Computed values

According to PET-OMat-S (machine-learned potential), NbZnCu4 (F-43m, #216) has a longitudinal acoustic velocity (polycrystalline average) of 4.848 km/s, a shear sound speed (polycrystalline) of 2.345 km/s and a Debye temperature from elastic constants of 330.7 K.
According to GFN1-xTB (tight binding), lead diselenide (Pa-3, #205) (under biaxial strain of -1.2% in the (111) plane) has a minimum optical phonon frequency ω_min at the Γ point (imaginary modes negative) of 34.75 cm⁻¹.
At the DFT-PBEsol level, ordered W0.75Mo0.25 (Pm-3n, #223) (remark: without LO-TO splitting) shows a highest Γ-point phonon frequency of 256 cm⁻¹.
At the rMS-RPBEl level, infinite-layer CaCuO2 (+1.5% uniaxial deformation along [110]) shows an atomic volume of 12 Å^3/atom.
According to DFT-r2SCAN, ordered In0.5Al0.5P0.5As0.5 (Pmm2, #25) (remark: without LO-TO splitting) has a highest Γ-point phonon frequency of 399 cm⁻¹.
At the optB88-vdW+U+SOC level, MnTe (Cmc21) (+2.4% biaxial strain in the (100) plane) shows a max. atomic spin moment ms of 4.501 μB and a largest orbital moment magnitude on any atom of 0.017 μB. Experimentally, unstrained MnTe (NiAs type, P63/mmc) has an ordered moment of 5 μB (for Mn).
At the DFT-r2SCAN level, GaAlB2Sb4 (Cm) (remark: doubtful) shows a me* of 0.28 mₑ.
At the DFT-PBEsol level, HgZn5Se2Te4 (P3m1, #156) shows a bulk modulus K of 52 GPa.
At the DFT-PBEsol level, chalcopyrite AgTlSe2 (I-42d) (-1.5% biaxial strain in the (100) plane) (remark: without LO-TO splitting) shows a highest Γ-point phonon frequency of 179 cm⁻¹.
According to PET-OMAD-S (machine-learned potential), LiHfIrSn (F-43m) has an atomic volume of 16 Å^3/atom.
At the AM05 level, Sc4PAs3 (Cmmm) shows a near-Fermi-level density of states (DOS, window half-width ≈ 0.2 eV) of 0.136 states/eV per atom.
According to DFT-PBEsol, TaNb2V2N5 (P3m1, #156) has a bulk modulus K of 343 GPa.
At the DFT-r2SCAN level, SiCO2Cl (C2/m, #12) shows an atomic volume of 20 Å^3/atom.
According to DFT-r2SCAN, CaB2C2 (I4/mcm, #140) has an atomic volume of 11 Å^3/atom.
According to DFT-HSE06, MgCd2Zn2O5 (R3m) has a calculated minimum vertical band gap of 1.761 eV.
At the DFT-PBEsol level, Ta4Pd5Pt (Cmmm, #65) shows a near-Fermi-level density of states (DOS, window half-width ≈ 0.2 eV) of 0.645 states/eV per atom.
According to DFT-r2SCAN, LaYBiSe (Cm, #8) has a near-Fermi-level density of states (DOS, window half-width ≈ 0.4 eV) of 0.439 states/eV per atom and a maximum phonon frequency at Γ (simulation cell) of 165.5 cm⁻¹.
According to rVV10, Au4H4SeS3 (Cm, #8) (under biaxial strain of -1.6% in the (100) plane) (remark: without LO-TO splitting) has a highest Γ-point phonon frequency of 2419 cm⁻¹.
At the BEEF-vdW level, NiPt5Cu4Ga2 (C2/m, #12) shows an E_form of -0.3 eV atom⁻¹.
At the DFT-HSE06 level, CaMgTe2 (R-3m, #166) (under biaxial strain of -2.4% in the (0001) plane) shows a calculated minimum vertical band gap of 3.143 eV.
At the DFT-HSE06 level, ordered GaP0.5As0.5 (P3m1, #156) (applied [11-20]–[1-100] shear of +3.38%) (remark: without LO-TO splitting) shows a highest Γ-point phonon frequency of 384 cm⁻¹.
According to DFT-HSE06, CaZn3O4 (R-3m) has a calculated minimum vertical band gap of 3.370 eV.
According to AM05, ordered AlAs0.2Sb0.8 (R3m, #160) (under 1.5 GPa pressure) has an atomic volume of 27 Å^3/atom.
At the DFT-PBEsol level, distrontium silicate (Fddd, #70) (remark: without LO-TO splitting) shows a highest Γ-point phonon frequency of 881 cm⁻¹.